First-principles data

hexagonal MoC [P-6m2, hexagonal], Rh dissolved, rich limits set by the pure elements or spontaneous vacancies, ignoring other compounds by PBEsol on r2SCAN geometries (remark: the same calculation in r2SCAN missed its lab check) => equilibrium Ea for Mo-vacancy-assisted diffusion from the ground-state site, Mo-rich 9.33 eV, activation energy for Mo-vacancy-mediated diffusion at equilibrium under C-rich conditions, referenced to the most stable site 8.88 eV